Task: estimate the r2SCAN+rVV10 result for C12H22N4O2 (space group Fdd2).
Answer: electron density of states mass 10 m_e, effective density of conduction states at 300 K 8.1e+20 per cm³, distance to the next conduction band 0.00 eV, hole mass 5.8 m_e, hole density of states mass 9.1 m_e and effective density of valence states at 300 K 6.9e+20 per cm³